Calculated properties

interstitial H in non-crystalline In-Sn oxide of metal ratio In:Sn = 1:1 was studied in HISS (remark: a learned potential made the glass; not checked against measurements; some of its traps are shallow in r2SCAN, and may ionise in a larger cell), where its standard deviation of the ε(+1/-1) transition level across defect sites equals 0.29 eV and its transition energy E(+1/-1), standard deviation over sites, after any downhill jump in each charge state equals 0.30 eV.